Calculated properties

We ran DFT-r2SCAN on TaMnRh6 (space group P4/mmm) and found that its rigidity modulus is 136 GPa, its Young's modulus (Y) is 345 GPa, its Poisson's ratio σ is 0.27, its density is 12.5 g/cm3, its bulk modulus (K) is 250 GPa and its elastic anisotropy (universal index) is 0.53.
We ran DFT-r2SCAN on Ba3MgIr2O9 (space group P6_3/mmc) and found that its rigidity modulus is 58.7 GPa, its Young's modulus (Y) is 152 GPa, its Poisson's ratio σ is 0.29, its density is 7.86 g/cm3, its bulk modulus (K) is 121 GPa and its elastic anisotropy (universal index) is 0.31.
We ran DFT-r2SCAN on Ca4Au3Ge (space group I4/mmm) and found that its rigidity modulus is 24.7 GPa, its Young's modulus (Y) is 64.2 GPa, its Poisson's ratio σ is 0.30, its density is 7.25 g/cm3, its bulk modulus (K) is 53.9 GPa and its elastic anisotropy (universal index) is 0.42.
When Ag5In2F12 (space group C2/m) is calculated with DFT-r2SCAN, the rigidity modulus is 8.4 GPa, the Young's modulus (Y) is 23.6 GPa, the Poisson's ratio σ is 0.40, the density is 5.71 g/cm3, the bulk modulus (K) is 22.9 GPa and the elastic anisotropy (universal index) is 16.
We ran r2SCAN+rVV10 on La6Bi2ON (space group Fm-3m) and found that its rigidity modulus is 38.3 GPa, its Young's modulus (Y) is 98.6 GPa, its Poisson's ratio σ is 0.29, its density is 8.17 g/cm3, its bulk modulus (K) is 77.2 GPa and its elastic anisotropy (universal index) is 0.13.
When Y2PtAgAl4 (space group Amm2) is calculated with DFT-r2SCAN, the rigidity modulus is 63.6 GPa, the Young's modulus (Y) is 158 GPa, the Poisson's ratio σ is 0.24, the density is 6.38 g/cm3, the bulk modulus (K) is 99.0 GPa and the elastic anisotropy (universal index) is 0.48.
We ran DFT-r2SCAN on Pu2C3-type cerium sesquicarbide and found that its rigidity modulus is 74.5 GPa, its Young's modulus (Y) is 186 GPa, its Poisson's ratio σ is 0.25, its density is 7.08 g/cm3, its bulk modulus (K) is 122 GPa and its elastic anisotropy (universal index) is 0.00. In the lab, Ce2C3 (I-43d) shows a density of 6.9 g/cm³ (cubic, 298 K).
When LaIrAuGe2 (space group P4/nmm) is calculated with DFT-r2SCAN, the rigidity modulus is 40.9 GPa, the Young's modulus (Y) is 111 GPa, the Poisson's ratio σ is 0.36, the density is 11.2 g/cm3, the bulk modulus (K) is 129 GPa and the elastic anisotropy (universal index) is 0.87.
When doubly ordered perovskite NaYNiWO6 is calculated with r2SCAN+U, the rigidity modulus is 72.0 GPa, the Young's modulus (Y) is 186 GPa, the Poisson's ratio σ is 0.29, the density is 6.60 g/cm3, the bulk modulus (K) is 150 GPa and the elastic anisotropy (universal index) is 0.04.
We ran DFT-r2SCAN on Cu4InGe (space group F-43m) and found that its rigidity modulus is 39.2 GPa, its Young's modulus (Y) is 106 GPa, its Poisson's ratio σ is 0.35, its density is 8.61 g/cm3, its bulk modulus (K) is 118 GPa and its elastic anisotropy (universal index) is 0.64.
When HfPd4Au4 (space group I4/mmm) is calculated with DFT-r2SCAN, the rigidity modulus is 52.6 GPa, the Young's modulus (Y) is 143 GPa, the Poisson's ratio σ is 0.36, the density is 15.6 g/cm3, the bulk modulus (K) is 168 GPa and the elastic anisotropy (universal index) is 0.60.
When LuMnSi (space group Pnma) is calculated with DFT-r2SCAN, the rigidity modulus is 67.3 GPa, the Young's modulus (Y) is 162 GPa, the Poisson's ratio σ is 0.21, the density is 8.00 g/cm3, the bulk modulus (K) is 91.1 GPa and the elastic anisotropy (universal index) is 0.41.
We ran DFT-r2SCAN on LaScCu2Ga2 (space group P-3m1) and found that its rigidity modulus is 52.5 GPa, its Young's modulus (Y) is 131 GPa, its Poisson's ratio σ is 0.25, its density is 6.47 g/cm3, its bulk modulus (K) is 87.3 GPa and its elastic anisotropy (universal index) is 0.43.
We ran DFT-r2SCAN on Zn2B2O5 (space group P-1) and found that its rigidity modulus is 44.7 GPa, its Young's modulus (Y) is 121 GPa, its Poisson's ratio σ is 0.35, its density is 4.45 g/cm3, its bulk modulus (K) is 122 GPa and its elastic anisotropy (universal index) is 2.2.
When C10H26O6P2Sn (space group P-1) is calculated with r2SCAN+rVV10, the rigidity modulus is 6.0 GPa, the Young's modulus (Y) is 15.4 GPa, the Poisson's ratio σ is 0.27, the density is 1.73 g/cm3, the bulk modulus (K) is 10.4 GPa and the elastic anisotropy (universal index) is 3.9.
We ran r2SCAN+rVV10 on La2OSe2 (space group Pnma) and found that its rigidity modulus is 25.1 GPa, its Young's modulus (Y) is 66.2 GPa, its Poisson's ratio σ is 0.32, its density is 5.97 g/cm3, its bulk modulus (K) is 57.9 GPa and its elastic anisotropy (universal index) is 0.62.
We ran DFT-r2SCAN on TmZnGa (space group P6_3/mmc) and found that its rigidity modulus is 65.7 GPa, its Young's modulus (Y) is 157 GPa, its Poisson's ratio σ is 0.19, its density is 8.79 g/cm3, its bulk modulus (K) is 82.4 GPa and its elastic anisotropy (universal index) is 0.39.
When LaIr2Sn2 (space group P4/nmm) is calculated with DFT-r2SCAN, the rigidity modulus is 38.6 GPa, the Young's modulus (Y) is 106 GPa, the Poisson's ratio σ is 0.37, the density is 11.5 g/cm3, the bulk modulus (K) is 137 GPa and the elastic anisotropy (universal index) is 0.03.
When SnTeSe4 (space group C2/m) is calculated with r2SCAN+rVV10, the rigidity modulus is 16.9 GPa, the Young's modulus (Y) is 42.9 GPa, the Poisson's ratio σ is 0.27, the density is 5.74 g/cm3, the bulk modulus (K) is 26.4 GPa and the elastic anisotropy (universal index) is 2.5.
When V4Ru5Ga (space group P4/mmm) is calculated with DFT-r2SCAN, the rigidity modulus is 108 GPa, the Young's modulus (Y) is 283 GPa, the Poisson's ratio σ is 0.31, the density is 9.65 g/cm3, the bulk modulus (K) is 251 GPa and the elastic anisotropy (universal index) is 0.03.
We ran DFT-r2SCAN on ordered Ni3Sn0.5Ge0.5 (space group P4/mmm) and found that its rigidity modulus is 89.2 GPa, its Young's modulus (Y) is 233 GPa, its Poisson's ratio σ is 0.31, its density is 9.57 g/cm3, its bulk modulus (K) is 199 GPa and its elastic anisotropy (universal index) is 0.39.
When CdCl2-type manganese(II) chloride is calculated with r2SCAN+U+rVV10, the rigidity modulus is 13.0 GPa, the Young's modulus (Y) is 33.1 GPa, the Poisson's ratio σ is 0.27, the density is 3.05 g/cm3, the bulk modulus (K) is 21.1 GPa and the elastic anisotropy (universal index) is 2.6. When it is measured, the density is 2.977 g/cm³ (scacchite, 298 K, specific gravity) and the bulk modulus is 17.8 GPa.
We ran DFT-r2SCAN on ScNbZn6 (space group P4/mmm) and found that its rigidity modulus is 56.5 GPa, its Young's modulus (Y) is 144 GPa, its Poisson's ratio σ is 0.27, its density is 7.07 g/cm3, its bulk modulus (K) is 106 GPa and its elastic anisotropy (universal index) is 1.1.
We ran DFT-r2SCAN on α-silver metavanadate (space group C2/c) and found that its rigidity modulus is 9.8 GPa, its Young's modulus (Y) is 27.2 GPa, its Poisson's ratio σ is 0.39, its density is 4.76 g/cm3, its bulk modulus (K) is 35.8 GPa and its elastic anisotropy (universal index) is 3.1. Experiment gives AgVO3 (orthorhombic) a density of 5200 kg/m³.